cubic ZrNi4Sn (F-43m) | r2SCAN | bulk modulus B: 180 GPa
Fr2BeOs(CN)6 (Fm-3m) | r²SCAN+rVV10 | bulk modulus B: 74 GPa
tetragonal BaIrSb (I4_1md), no spin | r2SCAN | bulk modulus B: 76 GPa
cubic Tl2ZnBr4 (Fd-3m) | r²SCAN+rVV10 | bulk modulus B: 25 GPa
triclinic SnB6O4N4 (P1) | r2SCAN | bulk modulus B: 66 GPa
monoclinic K2Tl8Se5 (C2) | r²SCAN+rVV10 | bulk modulus B: 18 GPa
K2PtBi2 (P21/c) | r²SCAN+rVV10 | bulk modulus B: 34 GPa
monoclinic Na2CuAuO4 (P2/c) | r²SCAN+rVV10 | bulk modulus B: 79 GPa
TaOsB (Pmma) | PBE | bulk modulus B: 313 GPa
orthorhombic Y2AlSi2 (Immm) | PBE | bulk modulus B: 88 GPa
rhombohedral LiYSe2 (R-3m) | PBE | bulk modulus B: 41 GPa
NaGeBr3 (Cmcm) | r²SCAN+rVV10 | bulk modulus B: 29 GPa
MnTaO3F3 (R3) | r²SCAN+U | bulk modulus B: 44 GPa
Li4BeN2 (Immm) | r2SCAN | bulk modulus B: 55 GPa
hexagonal CoNi (P6_3/mmc) | r2SCAN | bulk modulus B: 225 GPa
Li2MgAl (Fm-3m) | r2SCAN | bulk modulus B: 36 GPa
tetragonal Dy4Ir7Sn6 (I4mm) | r2SCAN | bulk modulus B: 119 GPa
cubic PrMgZn2 (Fm-3m) | PBE | bulk modulus B: 56 GPa
Lu2RhAu3In2 (P-4m2) | r2SCAN | bulk modulus B: 118 GPa
Re2OsRh2Al4 (I4/mmm) | r2SCAN | bulk modulus B: 241 GPa
YbNiSi (Pnma) | r2SCAN | bulk modulus B: 106 GPa
ThCl2F2 (C2/m) | r²SCAN+rVV10 | bulk modulus B: 51 GPa
tetragonal MgIn3 (P4/mmm) | PBE | bulk modulus B: 36 GPa
monoclinic LuAc2WO6 (P2_1/c) | r²SCAN+U | bulk modulus B: 160 GPa
NbBO4 (I41/amd) | PBE | bulk modulus B: 251 GPa
rhombohedral ZnPdF6 (R-3) | r²SCAN+rVV10 | bulk modulus B: 52 GPa
hexagonal Ti6ZnSn (P-6m2) | r2SCAN | bulk modulus B: 114 GPa
hexagonal NaTlTe2 (P6_3/mmc) | r²SCAN+rVV10 | bulk modulus B: 20 GPa
monoclinic Cs2V2O5 (C2/m) | r2SCAN | bulk modulus B: 53 GPa
hexagonal RbS (P6_3/mmc) | r²SCAN+rVV10 | bulk modulus B: 17 GPa
VMn2P (Fm-3m) | r2SCAN | bulk modulus B: 289 GPa
tetragonal NbFe2P2 (I4/mmm) | r2SCAN | bulk modulus B: 246 GPa